crystal  symmetry  functional  result  expt.
Cs₃SrPu₂Cl₉  P3̄m1  r²SCAN+U  atomic volume 36.3 Å³ per atom  -
BiFe₂Si₂O₉  P1  r²SCAN+U+rVV10  mean net atomic charge of Bi from Bader analysis 1.96 e; mean net atomic charge of Fe from Bader analysis 1.98 e; mean net atomic charge of Si from Bader analysis 3.34 e; mean net atomic charge of O from Bader analysis -1.40 e  -
Mg₂Pd₂Sn  P4/mbm  DFT (r2SCAN)  interband ε2 at 3 eV 7.8; interband ε2 at 5 eV 5.1  -
CsCoAcF₆  Imma  r²SCAN+U  E_form -3.43 eV/atom  -
LiNiPaO₄  Imma  r²SCAN+U  atomic volume 12.7 Å³ per atom  -
Nb₄InAlC₂  P6̄m2  DFT (r2SCAN)  mean net atomic charge of Nb from Bader analysis 1.14 e; mean net atomic charge of In from Bader analysis -0.51 e; mean net atomic charge of Al from Bader analysis -0.31 e; mean net atomic charge of C from Bader analysis -1.86 e  -
In₆Ga₈Sn  R3̄  DFT (r2SCAN)  Ga 4p electron count per atom (filled states) 2.0; gallium 4p band centre (filled states only, Fermi level at zero) -3.33 eV; Sn 5s electron count per atom (filled states) 1.5; tin 5s band centre (filled states only, Fermi level at zero) -6.83 eV; Sn 5p electron count per atom (filled states) 2.4; tin 5p band centre (filled states only, Fermi level at zero) -2.70 eV  -
Sc₄Ir₃Ag  P4/mmm  DFT (r2SCAN)  B0 139 GPa  -
C₆H₉KO₈  P2₁  r²SCAN+rVV10  bulk modulus divided by modulus of rigidity 3.07; longitudinal acoustic velocity 4.84 km/s; transverse speed of sound 2.31 km/s; average sound velocity 2.60 km/s; Debye temperature 375 K; lower limit of lattice thermal conductivity 1.2 W/mK  -
Rb₂CoPt₂S₄  C2/m  r²SCAN+rVV10  effective mass of electrons along the crystallographic c axis 1.2 m_e; me* along b 24 m_e; electron effective mass perpendicular to the bc plane 30 m_e  -
TlSrPO₄  P2₁/m  r²SCAN+rVV10  DOS effective mass m*_DOS (holes) 15 m_e; hole effective density of states (Nv) at 300 K 1.5e+21 per cm³; energy offset between the first and second valence bands 0.00 eV  -
Tl₂P₂S₆  Immm  DFT (r2SCAN)  effective mass of electrons 1.10 m_e  -
CoIr₇  Fm3̄m  DFT (r2SCAN)  shortest Co–Ir distance 2.70 Å; closest Ir–Ir contact distance 2.70 Å  -
ZnTi₂Se₄  Fd3̄m  hybrid DFT (HSE06)  calculated Eg^dir 0.95 eV  -
Y₂Ir₄Ga₃Sn  P4̄m2  DFT (r2SCAN)  ħω_p 4.25 eV; root-mean-square Fermi velocity 5.56 ×10⁵ m/s; product of resistivity and mean free path 15.7 ×10⁻¹⁶ Ω m²; smallest principal plasma frequency 3.44 eV; largest intraband plasma frequency 4.60 eV; product of resistivity and electron mean free path along the most favourable axis 12.9 ×10⁻¹⁶ Ω m²  -
Fr₂MgFe(CN)₆  Fm3̄m  DFT (r2SCAN)  E_form -0.40 eV/atom  -
La₆SbSe₂S₃  C2/m  r²SCAN+rVV10  absorption cross section per unit volume of a small sphere in water from 400 to 700 nm 21 μm²/μm³; absorption cross section per unit volume of a small sphere in water from 700 to 1350 nm 21 μm²/μm³  -
Ac₂VN₃  C2/c  DFT (r2SCAN)  Ac 6d electron count per atom (filled states) 1.5; actinium 6d band centre (filled states only, Fermi level at zero) -3.30 eV; Ac 5f electron count per atom (filled states) 0.4; actinium 5f band centre (filled states only, Fermi level at zero) -3.41 eV; V 3d electron count per atom (filled states) 3.3; vanadium 3d band centre (filled states only, Fermi level at zero) -3.63 eV  -
AcNi₃Cu₂  P6/mmm  DFT (r2SCAN)  shortest Ni–Cu distance 2.46 Å; shortest Ac–Cu distance 2.98 Å  -
Tl3ScPu2S6  C2/m  r²SCAN+rVV10 shifted to the HSE06 gap  n(589 nm, E ⊥ ab) 2.76; index of refraction along a at a wavelength of 589 nm 2.87; b-axis refractive index at 589 nm 2.94  -
BaInGa₂Sn  Imm2  DFT (r2SCAN)  atomic volume 27.0 Å³ per atom  -
In₂V₃Cl₈  C2/m  r²SCAN+U+rVV10  calculated Eg^dir 2.44 eV  -
Cs(H₃PO₄)(H₂PO₄)  P2₁/c  DFT (r2SCAN)  convex hull distance ΔE_hull 0.0 meV per atom; cohesive energy of the solid 4.42 eV/atom; density ρ 2.72 g/cm3  -
Sc₄TiN₅  I4/mmm  DFT (r2SCAN)  Sc 3d projected DOS at the Fermi level (states/eV per Sc atom) 0.14; Ti 3d projected DOS at the Fermi level (states/eV per Ti atom) 0.71; N 2p projected DOS at the Fermi level (states/eV per N atom) 0.053  -
Sr₃Pd₂Sb₄  C2/m  r²SCAN+rVV10  density of states at the Fermi energy 0.35 per eV per atom  -
SrCaMgZn  F-43m  DFT (r2SCAN)  interband ε2 at 0.5 eV 59; interband ε2 at 0.75 eV 16; interband ε2 at 1 eV 8.0; interband ε2 at 1.25 eV 8.7; interband ε2 at 1.5 eV 11; interband ε2 at 2 eV 12  -
Nb₂Co₃Zn  P6₃/mmc  DFT (r2SCAN)  normalized volume derivative of the magnetic moment, (V/M)(dM/dV) 1.19; bulk modulus B 183 GPa  -
Ba₂BiAlO₆  R3̄m  DFT (r2SCAN)  valence-band hole effective mass within the ab plane 2.4 m_e; hole effective mass along c 5.2 m_e  -
Sc₅Mg₄Rh  P4/mmm  DFT (r2SCAN)  R(450 nm) 48 %; R(550 nm) 50 %; R(633 nm) 53 %; R(650 nm) 53 %  -
CsSrTiF₆  Imma  r²SCAN+U  convex hull distance ΔE_hull 41 meV per atom; density ρ 3.92 g/cm3  -
gallium arsenide (GaAs)  -  DFT (r2SCAN)  B0 72 GPa  bulk modulus = 75 GPa (cubic)
In₂Sn₂S₅  C2/m  r²SCAN+rVV10  atomic volume 27.7 Å³ per atom  -